Calculated properties

NbCo4Ag (space group F-43m) by GGA-PBEsol → density of states within about 0.4 eV of the Fermi energy 1.292 states/eV per atom, spin polarization near the Fermi level -48.44 %, largest local spin magnetic moment μ_spin 0.887 Bohr magnetons
Heusler Co2MnGa (space group Fm-3m), Mo substituting for Mn, 1 in 8 by MGGAC → density of states within about 0.4 eV of the Fermi energy 0.705 states/eV per atom, spin polarization near the Fermi level 1.68 %, total spin magnetic moment of the cell 33.76 Bohr magnetons, largest local spin magnetic moment μ_spin 3.291 Bohr magnetons
3C-Ag by r2SCAN+rVV10 (remark: doubtful) → density of states within about 0.4 eV of the Fermi energy 0.280 states/eV per atom
MgY2Rh intermetallic (space group No. 123), Ca_Mg center, site fraction 1/8 by HSE → density of states within about 0.4 eV of the Fermi energy 0.596 states/eV per atom
Ti3Nb13 intermetallic (space group No. 38), Sc_Ti center (next to 12 Nb and 2 Ti), site fraction 1/6 by r2SCAN+SOC → density of states within about 0.4 eV of the Fermi energy 1.401 states/eV per atom
Sc2ZnGa intermetallic (space group No. 225) by r²SCAN → density of states within about 0.4 eV of the Fermi energy 0.582 states/eV per atom
strontium palladium phosphide Sr3PdP4 (space group No. 71), Na_Sr center (8-fold site), site fraction 1/12 by r²SCAN → density of states within about 0.4 eV of the Fermi energy 0.273 states/eV per atom
calcium copper oxide CaCu2O3 (space group No. 59), Ni_Ca center, site fraction 1/8 by HSE (remark: doubtful: the cells may be in different spin or electronic states, so their differences needn't come from the stated change) → density of states within about 0.4 eV of the Fermi energy 0.000 states/eV per atom